N2H4* → 2 NH2* on CH2CHCHCH2-precovered Mo(110) (1.8 CH2CHCHCH2/nm²), slab cell with a surface area of 1.12 nm² by harmonic transition-state theory on rev-vdW-DF2 (remark: this method missed its lab check on clean surfaces' barriers; the layer has a lower arrangement that the search missed; any barrier to entering the layer is left out) => log10 of the reactive uptake coefficient at 300 °C, excluding site blocking by the layer 0.0
diamond (C), defect pair of a substitutional N impurity and a H interstitial, charge +1, C3v symmetry, local vibrational mode: the only one, mainly a stretch of N-H by RPBE at r2SCAN's lattice (remark: rough, as the stretch pulls hard on its neighbours) => ω_harm 2627 cm-1